MoBe<sub>12</sub> (I4/mmm, No. 139), neutral Mo antisite on the Be site (Mo<sub>Be</sub>) (12-fold site), 52-atom cell by HSE06 -> near-Fermi-level density of states (DOS, window half-width ≈ 0.4 eV) 0.169 states/eV per atom
SnGe7S2Se4Te2 (I4mm) by PET-OMat-S (machine-learned potential) -> maximum zone-centre vibrational frequency of the computational cell 249.3 cm-1